the gas-phase ligand exchange Rh(Me-amd)(CO)2 + Si2H6 → RhH(CO)2 + CH3NC(CH3)N(CH3)SiH2SiH3, Me-amd: N,N'-dimethylacetamidinate
functional: PW6B95-D3(BJ)//ωB97X-D3(BJ)
remark: not checked against measurements
ΔH_rxn at 298 K: 70.5 kJ/mol

gas-phase ligand exchange VOCl3 + Al(N(CH3)2)3 → VO(N(CH3)2)Cl2 + Al(N(CH3)2)2Cl
functional: r2SCAN-D4//ωB97X-D3(BJ)
remark: not checked against measurements
ΔH_rxn at 298 K: -100.0 kJ/mol

Hf(CH3O)4 + CH3SH → Hf(CH3O)3(CH3S) + CH3OH (gas-phase protonolysis)
functional: r2SCAN-D4//ωB97X-D3(BJ)
remark: the same calculation in ωB97M-V missed its lab check on transition metals' reaction enthalpies
ΔH_rxn at 298 K: 45.0 kJ/mol

gas-phase silylation Rh(Me-amd)(CO)2 + SiH4 → Rh(SiH3)(CO)2 + HMe-amd, HMe-amd: N,N'-dimethylacetamidine, Me-amd: N,N'-dimethylacetamidinate
functional: PW6B95-D3(BJ)//ωB97X-D3(BJ)
remark: not checked against measurements
ΔH_rxn at 298 K: 66.6 kJ/mol

gas-phase reaction Ru(cymene) + C6H5OH → RuH(OC6H5)(cymene), second reactant: a molecular model of a phenolic hydroxyl; surface modeled: an oxidised carbon mask, or a resist; cymene: p-cymene
functional: ωB97M-V//ωB97X-D3(BJ) (ωB97X-V for some structures)
remark: not checked against measurements; the new group bends back onto the metal, which a surface may not allow
ΔH_rxn at 298 K: -200.8 kJ/mol
ΔG_rxn (100 °C, 1 bar): -118.3 kJ/mol
ΔG_rxn (200 °C, 1 bar): -95.5 kJ/mol
ΔG_rxn (300 °C, 1 bar): -72.8 kJ/mol
ΔG_rxn (400 °C, 1 bar): -50.1 kJ/mol

Ga(C2H5)F2 + HF → GaF3 + C2H6 (gas-phase protonolysis)
functional: CCSD(T)//ωB97X-D3(BJ)
ΔH_rxn at 298 K: -56.7 kJ/mol

vapor-phase protolysis InCp + HCl → InCl + C5H6
functional: ωB97M-V//ωB97X-D3(BJ)
ΔH_rxn at 298 K: -29.0 kJ/mol
ΔG_rxn (100 °C, 1 bar): -37.7 kJ/mol
ΔG_rxn (200 °C, 1 bar): -39.7 kJ/mol
ΔG_rxn (300 °C, 1 bar): -41.6 kJ/mol
ΔG_rxn (400 °C, 1 bar): -43.4 kJ/mol

abstraction reaction HfI4 + GeH3 → HfI3 + GeH3I in the gas phase
functional: r2SCAN-D4//ωB97X-D3(BJ)
remark: the same calculation in ωB97M-V missed its lab check on transition metals' reaction enthalpies; strong spin-orbit coupling is left out
ΔH_rxn at 298 K: 69.4 kJ/mol